Calculations on Li2TaBiO6 (space group R3, no. 146) (sheared by +4.5% between the [0001] and [11-20] axes) with HSE06 hybrid DFT yield a calculated direct band gap of 3.110 eV and a median energy of optical transitions of 7.530 eV. With PBEsol+DMFT, we obtain for LiMoPO (space group Pmma, no. 51) a calculated bandgap of 0.0 eV. With AM05, we obtain for Ta2FeIr2CoAl2 (space group P-4m2) (remark: doubtful: it includes the strain energy of another functional's geometry) a ΔHf of -0.6 eV per atom. With BLYP, we obtain for CoVO4 (space group P2/c, no. 13) (remark: doubtful: it includes the strain energy of another functional's geometry) a ΔHf of -1.9 eV per atom. Calculations on Ti6NbAl5 (space group P2/m) (at 4 GPa) with GGA-PBEsol yield a volume of 16 A^3/atom. With r²SCAN-L, we obtain for HgTe (space group F-43m) a ΔHf of -0.1 eV per atom. When HgTe (F-43m) is measured, the formation enthalpy is -7.6 kcal/mol, or -0.165 eV/atom (298 K). Calculations on C22H18Cl2N2Pd (space group P-1, no. 2) with r²SCAN+rVV10 yield a calculated direct band gap of 2.731 eV. Calculations on NpPd2Si2 (space group I4/mmm) (+3.6% biaxial strain in the (110) plane, other dimensions held) with r²SCAN-L (remark: not the ground state) yield a density of states within about 0.2 eV of the Fermi energy of 0.828 states/eV per atom, a spin polarization near the Fermi level of 18.43 % and a highest spin moment of any atom of 3.729 Bohr magnetons. Calculations on titanium orthosilicate (space group Cmmm, no. 65) with r2SCAN meta-GGA yield a volume of 9 A^3/atom. Calculations on TaRhCoZn (space group F-43m) with HSE06 hybrid DFT (remark: doubtful: it includes the strain energy of another functional's geometry) yield a ΔHf of -0.5 eV per atom. Calculations on Hf2ZrN (space group Cmmm, no. 65) with SCAN yield a ΔHf of -1.1 eV per atom. Calculations on Ni2PdSn2 (space group P3m1, no. 156) ((0001) in-plane biaxial strain of +1.5%, no out-of-plane cell relaxation) with HSE06 hybrid DFT yield a calculated bandgap of 0.0 eV. Calculations on ordered Rh5Si0.5Ge2.5 (space group Pm, no. 6) with HSE06 hybrid DFT yield a ΔHf of -0.7 eV per atom. Calculations on InAl5As4P2 (space group P3m1, no. 156) with r2SCAN meta-GGA yield an elastic Debye temperature θD of 397.0 K. Calculations on Zr3TaSi2 (space group P-3m1, no. 164) with PET-OMat-S (machine-learned potential) (remark: without LO-TO splitting) yield a highest Γ-point phonon frequency of 310 cm^-1. With r2SCAN meta-GGA, we obtain for ordered Ge1.25Si1.75C (space group Pm, no. 6) (at 15 GPa) a density of states within about 0.4 eV of the Fermi energy of 0.098 states/eV per atom.